We ran PBEsol on HSE06 geometries on the (Sc_Zr + Ta_Zr) complex in monoclinic O2Zr (space group P21/c) (charge -1, spin 1/2, about C1 symmetry, nucleus: O with 3 Zr at 2.15 to 2.27 Å and 1 Ta at 2.16 Å, 2.16 Å from the atom with the most spin) and found that its ¹⁷O isotropic hyperfine coupling constant is 1.22 MHz, its ¹⁷O anisotropic HFCC A_aniso (A∥ = A_iso + 2A_aniso) is -3.40 MHz, its CQ(¹⁷O) is -1.23 MHz and its local spin population from Voronoi analysis is 0.037 electrons. We ran DD-PBE0 on HSE06 geometries on the (Lu_Hf + Zr_Hf) complex in m-HfO2 (charge 0, spin 1/2, about C1 symmetry, nucleus: O with 3 Hf at 2.04 to 2.20 Å, 2.69 Å from the atom with the most spin) and found that its ¹⁷O isotropic hyperfine coupling constant is -11.2 MHz, its ¹⁷O anisotropic HFCC A_aniso (A∥ = A_iso + 2A_aniso) is -11.5 MHz, its CQ(¹⁷O) is -1.73 MHz and its local spin population from Voronoi analysis is 0.066 electrons. When interstitial Ni in α-Al2O3 (space group R-3c) (charge +3, spin 1/2, about Ci symmetry, nucleus: O with 1 Ni at 1.85 Å and 4 Al at 1.92 to 2.20 Å, 1.85 Å from the atom with the most spin, mean of 2 alike) is calculated with HSE06, the ¹⁷O isotropic hyperfine coupling constant is -10.3 MHz, the ¹⁷O anisotropic HFCC A_aniso (A∥ = A_iso + 2A_aniso) is -0.64 MHz, the CQ(¹⁷O) is -4.81 MHz, the EFG asymmetry (Vxx − Vyy)/Vzz is 0.63, the local spin population from Voronoi analysis is -0.008 electrons and the Ns↑ − Ns↓ in the atom's PAW sphere is 0.001 electrons. We ran PBEsol on HSE06 geometries on the (F_O + Mg_Hf) complex in HfO4Zr (space group Pc) (polar orthorhombic phase, Hf and Zr in alternate (001) planes, charge 0, spin 1/2, on the O site with 1 Hf and 2 Zr at a mean 2.11 Å, about C1 symmetry, nucleus: O with 1 Mg at 2.10 Å, 1 Hf at 2.26 Å and 1 Zr at 2.27 Å, with the most spin) (remark: this charge is never the stable one) and found that its ¹⁷O isotropic hyperfine coupling constant is -24.4 MHz, its ¹⁷O anisotropic HFCC A_aniso (A∥ = A_iso + 2A_aniso) is -91.2 MHz, its CQ(¹⁷O) is -9.76 MHz and its local spin population from Voronoi analysis is 0.621 electrons.